First-principles data

Ti2TaSi2 [P4/mbm, No. 127]; SevenNet-0 (machine-learned potential); E_f -0.78 eV per atom
CsKCaBrI3 [Imm2, No. 44]; DFT-LDA; E_f -1.94 eV per atom
MoNi3Zn2 [P4/mmm, No. 123]; DFT (PBEsol); E_f -0.20 eV per atom
CsKTlTaSe4 [I222]; TPSS; E_f -0.97 eV per atom
FeAuNi [I4mm, No. 107]; RPA@PBEsol (remark: doubtful: it includes the strain energy of another functional's geometry); E_f 0.02 eV per atom
K2Mg3PbP4 [C222, No. 21]; optB88-vdW (remark: doubtful: it includes the strain energy of another functional's geometry); E_f -0.50 eV per atom
WMoO4 [R3m, No. 160]; DFT-LDA; E_f -2.30 eV per atom
CdGa2SnAs4 [I-42m, No. 121]; PET-MAD-S 1.6 (machine-learned potential); E_f -0.30 eV per atom
Ta3NbV2C6 [P3m1, No. 156]; DFT-LDA; E_f -0.56 eV per atom
Ca2HgO3 [R-3m, No. 166]; SevenNet-0 (machine-learned potential); E_f -2.16 eV per atom
ScCdNi4 [F-43m, No. 216]; r2SCAN meta-GGA; E_f -0.35 eV per atom
Sc3In3SnGe2Al3 [P-1]; r2SCAN meta-GGA; E_f -0.34 eV per atom